Computed values

With dielectric-dependent PBE0, we obtain for Si₀.₉Sc₀.₁O₁.₉₅/4H-SiC (remark: a learned potential made the glass) a calculated insulator band gap of 9.127 eV.
With dielectric-dependent PBE0, we obtain for Nd₂O₃/1L MoTe₂ (remark: a learned potential made the glass; this method failed its lab check; 4f levels left out) a calculated insulator band gap of 4.952 eV.
Calculations on Hf₀.₉Sc₀.₁O₁.₉₅/GaP with dielectric-dependent PBE0 (remark: a learned potential made the glass; this method failed its lab check) yield a calculated insulator band gap of 6.061 eV.
Calculations on amorphous La1O1.09N0.27 on 4H-SiC with dielectric-dependent PBE0 (remark: a learned potential made the glass) yield a calculated insulator band gap of 3.207 eV.
With dielectric-dependent PBE0, we obtain for Y₀.₈Zr₀.₂O₁.₆/GaSb (remark: a learned potential made the glass; this method failed its lab check) a calculated insulator band gap of 5.606 eV.
With dielectric-dependent PBE0, we obtain for amorphous Al1O0.33N0.78 on 3C-SiC (remark: a learned potential made the glass; this method failed its lab check) a calculated insulator band gap of 4.363 eV.
With dielectric-dependent PBE0, we obtain for AlTaO₄/Ge₇Sn (remark: a learned potential made the glass; this method failed its lab check) a calculated insulator band gap of 6.361 eV.
Calculations on Ti₀.₇Mg₀.₃O₁.₇/In₂AsP with dielectric-dependent PBE0 (remark: a learned potential made the glass; this method failed its lab check) yield a calculated insulator band gap of 4.979 eV.
Calculations on Sr₀.₇Tb₀.₃O₁.₁₅/4H-SiC with dielectric-dependent PBE0 (remark: a learned potential made the glass; 4f levels left out) yield a calculated insulator band gap of 4.656 eV.
With dielectric-dependent PBE0, we obtain for amorphous Al0.5Si0.5N1.17 on monolayer MoTe2 (remark: a learned potential made the glass; this method failed its lab check) a calculated insulator band gap of 4.263 eV.
Calculations on Ta₀.₉Pr₀.₁O₂.₄/GaN with dielectric-dependent PBE0 (remark: a learned potential made the glass; 4f levels left out) yield a calculated insulator band gap of 5.580 eV.
With dielectric-dependent PBE0, we obtain for Ga₂Hf₂O₇/GaAs (remark: a learned potential made the glass; this method failed its lab check) a calculated insulator band gap of 5.597 eV.
Calculations on Ga₀.₆Hf₀.₄O₁.₇/GaN with dielectric-dependent PBE0 (remark: a learned potential made the glass) yield a calculated insulator band gap of 5.329 eV.
With dielectric-dependent PBE0, we obtain for Al₂Mg₂O₅/GaN (remark: a learned potential made the glass) a calculated insulator band gap of 6.592 eV.
Calculations on SiO₁.₇₁N₀.₁₉/1L MoS₂ with dielectric-dependent PBE0 (remark: a learned potential made the glass; this method failed its lab check) yield a calculated insulator band gap of 8.546 eV.
With dielectric-dependent PBE0, we obtain for amorphous La0.5Ti0.5O1.07N0.46 on GaN (remark: a learned potential made the glass) a calculated insulator band gap of 3.815 eV.
Calculations on amorphous Al0.7Ge0.3O1.65 on 4H-SiC with dielectric-dependent PBE0 (remark: a learned potential made the glass) yield a calculated insulator band gap of 6.655 eV.
Calculations on Al₀.₆Mg₀.₄O₀.₉₅N₀.₂₄/GaN with dielectric-dependent PBE0 (remark: a learned potential made the glass) yield a calculated insulator band gap of 5.284 eV.
Calculations on Sc₀.₈Dy₀.₂O₀.₉₁N₀.₃₉/GaN with dielectric-dependent PBE0 (remark: a learned potential made the glass; 4f levels left out) yield a calculated insulator band gap of 3.837 eV.
Calculations on B₀.₉Ti₀.₁O₁.₅₅/GaN with dielectric-dependent PBE0 (remark: a learned potential made the glass) yield a calculated insulator band gap of 8.673 eV.
With dielectric-dependent PBE0, we obtain for B₀.₇Y₀.₃O₁.₅/GaN (remark: a learned potential made the glass) a calculated insulator band gap of 8.101 eV.
Calculations on Zr₀.₇Ti₀.₃O₂/4H-SiC with dielectric-dependent PBE0 (remark: a learned potential made the glass) yield a calculated insulator band gap of 4.975 eV.
Calculations on Al₀.₇Y₀.₃O₁.₀₉N₀.₂₇/GaN with dielectric-dependent PBE0 (remark: a learned potential made the glass) yield a calculated insulator band gap of 5.263 eV.
With dielectric-dependent PBE0, we obtain for Y₀.₉Ti₀.₁O₁.₅₅/GaN (remark: a learned potential made the glass) a calculated insulator band gap of 5.743 eV.